First-principles data

At the r²SCAN-D4/SMD//B3LYP-D4 level, aqueous H₂O₂ oxidation, with HF participating, of the Si–Ge bond in a cluster mimicking SiGe (Si(GeH₃)₂(OH)-GeH₃) (3 further explicit waters, etchant at 1 mol/L, its parts already together, multistep oxidation) (remark: this method missed its lab check; a structure keeps a stray imaginary mode) shows a Gibbs energy of the second transition state relative to the separated reactants, Ge-O forms, Si-Ge breaks, O-O breaks and 4 H transfers, 25 °C of 49.9 kJ mol⁻¹.